- YScIrZn, slab model of the (110) surface, thickness t ≈ 10 Å: DFT (PBEsol) lattice constant a 4.729 Å, lattice constant b 6.688 Å, mean distance to the nearest neighbour 2.703 Å, height between the outermost atoms 7.715 Å
- ordered LiInS0.5Te1.5 (space group C2, monoclinic), I-on-Te substitution (site 1 of 2), 1 out of 12: r2SCAN meta-GGA lattice constant a 13.72 Å, lattice constant b 6.388 Å, lattice constant c 6.246 Å, mean distance from the doped site to its 4 nearest neighbours 2.987 Å, change in volume per atom 1.304 %
- ordered Hf0.75Zr0.25SSe (space group P2/m, monoclinic), Te-on-Se substitution (next to 3 Hf), 1 out of 8: r2SCAN+D3(BJ) lattice constant a 6.430 Å, lattice constant b 3.713 Å, lattice constant c 12.36 Å, mean distance from the doped site to its 3 nearest neighbours 2.864 Å, change in volume per atom 2.171 %
- Ga6AlN2P5 (space group Cm, monoclinic), Sn-on-Ga substitution (site 3 of 6), 1 out of 12: r2SCAN meta-GGA lattice constant a 12.09 Å, lattice constant b 3.726 Å, lattice constant c 11.06 Å, mean distance from the doped site to its 4 nearest neighbours 2.481 Å, change in volume per atom 2.318 %